- berlinite (aluminum phosphate): HSE06@PBE computed VBM–CBM gap 7.6 eV [lab value: AlPO4 (phase not stated): optical gap = 8.1 eV]
- BeZnSe2 (space group P3m1): GW (G₀W₀@PBE) computed VBM–CBM gap 3.3 eV
- 1T-tantalum diselenide: PBE+D3(BJ) computed VBM–CBM gap 0.0 eV [lab value: TaSe2 (phase not stated): band gap = 0 eV (a metal, no gap)]
- SrZrNi4P4 (space group C2/m, #12), -1.5% biaxial strain in the (100) plane: r2SCAN meta-GGA computed VBM–CBM gap 0.0 eV
- TaCrN2 (space group Imm2, #44): optB88-vdW computed VBM–CBM gap 0.0 eV
- Ga4Al2P5As (space group Pmm2, #25), at 2 GPa: r²SCAN0+D4 computed VBM–CBM gap 2.9 eV
- Ge2SiN4 (space group Cc), +2.4% shear strain between [100] and [010]: GLLB-SC computed VBM–CBM gap 3.8 eV
- InNaO (space group P4/mmm): PBE+U+D3(BJ) computed VBM–CBM gap 0.0 eV